First-principles data

Calculations on V$_\text{Na}$ (q = 0) in cubic Fr$_{2}$NaAsBr$_{6}$ in Fm-3m (40-atom supercell, referenced to the pure elements) with r²SCAN yield an E$_{f}$ of 3.79 eV.
Calculations on V$_\text{Au}$ (q = 0) (next to 3 Au, 4 Ca, 3 In and 1 Pd) in trigonal intermetallic Ca$_{2}$PdAu$_{3}$In$_{2}$ in P3m1 (32-atom supercell, referenced to the pure elements) with r²SCAN yield an E$_{f}$ of 1.06 eV.
Calculations on V$_\text{Al}$ (q = 0) in tetragonal calcium rhodium aluminum silicide Ca$_{2}$Rh$_{4}$AlSi$_{3}$ in P-4m2 (40-atom supercell, referenced to the pure elements) with rev-vdW-DF2 (remark: doubtful: it includes the strain energy of another functional's geometry) yield an E$_{f}$ of 1.31 eV.
Calculations on Si$_\text{Ni}$ (q = 0) in orthorhombic TiNiSi in Pnma (24-atom supercell, referenced to the pure elements) with r²SCAN yield an E$_{f}$ of 1.33 eV.
Calculations on Se$_\text{Mo}$ (q = 0) (next to 6 S) in monoclinic Mo$_{2}$V$_{2}$S$_{5}$Se$_{3}$ in Pm (24-atom supercell, referenced to the pure elements) with rVV10 yield an E$_{f}$ of 4.69 eV.
With MACE-MPA-0 (machine-learned potential), we obtain for Mg$_\text{i}$ (q = 0) in tetragonal intermetallic Mg$_{14}$InSn in P4/mmm (32-atom supercell, referenced to the pure elements) an E$_{f}$ of 1.79 eV.
Calculations on V$_\text{Be}$ (q = 0) (12-fold site) in tetragonal intermetallic Be$_{12}$W in I4/mmm (52-atom supercell, W-rich conditions) with r²SCAN yield an E$_{f}$ of 1.65 eV.
Calculations on V$_\text{Se}$ (q = 0) (site 2 of 3) in monoclinic Pt$_{4}$SSe$_{3}$Te$_{4}$ in Pm (24-atom supercell, referenced to the pure elements) with r²SCAN+rVV10 yield an E$_{f}$ of 1.66 eV.